Simulation summary

compound & space group & case & lab value & functional & remark & result \\
\hline
Hg2ZnTe3 & P3m1 & (11-20) surface, 9.0 Å film & - & r2SCAN+D3(BJ)-ATM & - & electron affinity 3.98 eV \\
tetragonal CaPd2InGa & P4/nmm & (100) face, t_film = 8.7 Å & - & HSEsol & - & work function 3.87 eV \\
orthorhombic BeZnS2 & Pmc21 & - & - & DFT-HSE06 & - & computed band gap 4.36 eV \\
monoclinic Ba2CN2I2 & C2/m & (010) face, t_film = 4.7 Å & - & DFT-HSE06 & - & electron affinity 1.76 eV \\
MgVO3 & Cmcm & Ni substituting for Mg, 1 in 6 & - & DFT-PBEsol & doubtful: the moment doesn't fit the electron count, so bands are partly filled on this k-mesh & computed widest gap near the Fermi level 0.475 eV; computed gap between filled and empty levels 0.000 eV \\
As2S2Se & - & P substituting for As (site 2 of 2) in a sheet, 1 in 8 & - & DFT-PBEsol & doubtful & electron affinity 3.67 eV \\
orthorhombic Ga4N2PSb & Pmm2 & neutral gallium-on-phosphorus antisite defect (Ga_P), 32-atom simulation cell & - & DFT-r2SCAN & - & mean outward shift of the defect site's first shell of neighbours -0.003 Å; largest shift of a host atom 0.104 Å \\
ZrNi4Ag & F-43m & neutral Ag-on-Ni antisite, 24-atom cell, from the pure elements & - & DFT-PBEsol & - & formation energy 1.19 eV \\
trigonal Ta4Nb4CN3 & P3m1 & neutral nitrogen self-interstitial (N_i), 48-atom supercell, elemental reference states & - & DFT-r2SCAN & - & formation energy -1.58 eV \\
LiH3O2 & C2/m & P substituting for O (3-fold site), 1 in 16 & - & HSE03 & - & computed widest gap near the Fermi level 2.526 eV; computed gap between filled and empty levels 1.764 eV; net spin moment of the cell 1 μB; largest spin moment on one atom 0.375 μB \\
wurtzite BeO & P63mc & Ag substituting for Be, 1 in 18 & undoped BeO (P63mc): band gap = 10.59 eV (ground-state structure, not zinc-blende; at Γ) & DD-PBE0 & - & computed widest gap near the Fermi level 6.072 eV; computed gap between filled and empty levels 0.000 eV; net spin moment of the cell 1 μB; largest spin moment on one atom 0.358 μB \\
Zr7TaC4 & P3m1 & - & - & DFT-r2SCAN & - & computed band gap 0.00 eV \\
tetragonal BaZnAl3 & I4mm & - & - & SOGGA11 & - & density of states within about 0.4 eV of the Fermi level 0.342 states/eV per atom \\
cubic HfNbMn2 & Fm-3m & - & - & DFT-PBEsol & - & lowest optical phonon at the zone centre (negative if imaginary) 201.0 cm⁻¹ \\
orthorhombic Sr2GeN2 & Cmce & (110) face, t_film = 7.3 Å & - & rev-vdW-DF2 & - & electron affinity 2.18 eV \\
tetragonal SrCo2Ga2 & I4/mmm & - & - & DFT-PBEsol & - & computed band gap 0.00 eV \\